{"compound": "tetragonal Ir3Ho5", "space_group": "#130", "method": "r²SCAN", "DOS(EF) (with SOC) [per eV per atom]": 0.59}
{"compound": "monoclinic Sn2Mg3Ca", "space_group": "#12", "method": "r²SCAN", "DOS(EF) (with SOC) [per eV per atom]": 0.34}
{"compound": "cubic CuIrHfSc", "space_group": "#216", "method": "r²SCAN", "DOS(EF) (with SOC) [per eV per atom]": 0.65, "cohesive energy with SOC [eV atom⁻¹]": 5.77}
{"compound": "tetragonal MnZr10Sb5", "space_group": "#97", "method": "r²SCAN", "DOS(EF) (with SOC) [per eV per atom]": 0.68}
{"compound": "LaAu2InAl", "space_group": "P4/nmm", "method": "r²SCAN", "DOS(EF) (with SOC) [per eV per atom]": 0.57}
{"compound": "Au2Ga2Sn", "space_group": "P63/mmc", "method": "r²SCAN", "DOS(EF) (with SOC) [per eV per atom]": 0.31}
{"compound": "La8Sb4Te3", "space_group": "C2/m", "method": "r²SCAN+rVV10", "DOS(EF) (with SOC) [per eV per atom]": 0.54}
{"compound": "hexagonal PbPtBaH2", "space_group": "#194", "method": "r²SCAN", "DOS(EF) (with SOC) [per eV per atom]": 0.30}
{"compound": "orthorhombic MoWV6", "space_group": "#38", "method": "r²SCAN", "DOS(EF) (with SOC) [per eV per atom]": 1.10}
{"compound": "tetragonal AuHfGe2", "space_group": "#129", "method": "r²SCAN", "DOS(EF) (with SOC) [per eV per atom]": 0.37}
{"compound": "tetragonal La4SbTe3", "space_group": "#139", "method": "r²SCAN+rVV10", "DOS(EF) (with SOC) [per eV per atom]": 0.55}
{"compound": "rhombohedral Zn17MnHf", "space_group": "#160", "method": "r²SCAN", "DOS(EF) (with SOC) [per eV per atom]": 0.22, "cohesive energy with SOC [eV atom⁻¹]": 1.86}